With r²SCAN, we obtain for rhombohedral Cd2SSe in R-3m a density of 6.419 g/cm³, a mean distance to the nearest neighbour of 2.774 Å, a lattice constant a of 3.946 Å, a lattice constant c of 19.33 Å and a mean distance from the Cd site to its 6 nearest neighbours of 2.791 Å.
Calculations on trigonal Zr2SSe3 in P3m1 with LDA (remark: doubtful: it includes the strain energy of another functional's geometry) yield an energy of formation of -1.5 eV/atom.
Calculations on tetragonal niobium iron germanide (Nb4FeGe) in P4/mcc with GGA-PBE yield a lattice constant a of 6.227 Å and a lattice constant c of 5.169 Å.
Calculations on Fe2PtNi in Cmmm (-3% uniaxial strain along [001]) with GGA-PBE yield a net moment of 1.6 μB/atom.
Calculations on trigonal LuCuNI in P3m1 with GGA-PBEsol (remark: without LO-TO splitting) yield a top optical phonon of 578 cm-1.
Calculations on hexagonal lanthanum(III) chloride in P63/m (-0.8% biaxial strain in the (0001) plane) with GGA-PBEsol yield an energy relative to the unstrained cell of 0.618 meV/atom and a mean in-plane stress, positive in tension of -0.374 GPa.
Calculations on rhombohedral bismuth titanium oxide (BiTiO3) in R3m with LAK yield a density of states within about 0.2 eV of the Fermi level of 0.686 states/eV per atom.
Calculations on tetragonal SrPbSnTiO6 in I-4 (-0.75% biaxial strain in the (100) plane) with PET-OMat-S (machine-learned potential) yield an energy relative to the unstrained cell of 1.369 meV/atom and a mean in-plane stress, positive in tension of -2.243 GPa.